{"compound": "polar orthorhombic ZrO2", "system": "Ti_Zr center, Δμi = 0 for all elements, relative to the elemental phases", "method": "rev-vdW-DF2 with HSE06 band edges", "remark": "not checked against measurements", "defect formation energy E^f for a mid-gap Fermi level [eV]": 1.64, "equilibrium charge state for a mid-gap Fermi level [e]": 0.00}
{"compound": "3R-MoS2", "space_group": "R3m", "system": "Si_Mo center, Δμi = 0 for all elements, relative to the elemental phases", "method": "r2SCAN+rVV10 with HSE06 band edges", "remark": "not checked against measurements", "defect formation energy E^f for a mid-gap Fermi level [eV]": 4.00, "equilibrium charge state for a mid-gap Fermi level [e]": -1}
{"compound": "HfO2", "space_group": "Pca21", "system": "P on O's site, on the 4a site with 3 Hf + 1 O neighbours at a mean 2.21 Å, with the pure elements as reservoirs", "method": "rev-vdW-DF2 with HSE06 band edges", "remark": "not checked against measurements", "defect formation energy E^f for a mid-gap Fermi level [eV]": 8.26, "equilibrium charge state for a mid-gap Fermi level [e]": 1}